Calculated properties

Cu6FeMnSc8 in No. 69 by DFT (r2SCAN) → mean interatomic distance between manganese and its 8 nearest neighbouring atoms 2.848 angstrom